DFT results

Compound, Space group, Functional, Density of states at the Fermi level with spin-orbit coupling [per eV per atom]
Pd₂Ag₂Au₇ intermetallic, Immm, r²SCAN, 0.32
calcium yttrium antimonide CaY₃Sb₄, P2/c, r²SCAN+rVV10, 0.34
AuInBi intermetallic, C2/m, r²SCAN+rVV10, 0.38
Hf₃PdAl₃ intermetallic, Cmcm, r²SCAN, 0.49
Ca4BiAsN, Cmcm, r²SCAN+rVV10, 0.43
As₄SbSn₃, Cmmm, r²SCAN, 0.38
PdAg₂Au₂ intermetallic, P1̄, r²SCAN, 0.28
silver zinc indium antimonide Ag₇Zn₂InSb₂, Cmmm, r²SCAN, 0.26
Mg₄AgAu intermetallic, C2/m, r²SCAN, 0.27
NSbTi₃, Cmcm, r²SCAN, 0.76
Pd₃AuBi₈ intermetallic, R3̄, r²SCAN+rVV10, 0.41
scandium iridium germanide Sc₆Ir₅Ge, Immm, r²SCAN, 0.29